Simulation summary

formula, symmetry, case, method, remark, work function [eV]
(1 0 0)-oriented UIr2Ge2 surface, "P4/nmm, #129", 6.2 Å slab, DFT-HSE06, not the ground state, 4.25
(10-10)-oriented delafossite YCuO2 surface, "R-3m, #166", 6.1 Å slab, DFT-PBEsol, -, 4.55
(1 1 0)-oriented ScHfRhCo surface, "F-43m, #216", 8.9 Å slab, DFT-PBEsol, -, 4.11
(1 0 1)-oriented TiPtAu surface, "P4/nmm, #129", 9.3 Å slab, DFT-HSE06, -, 4.89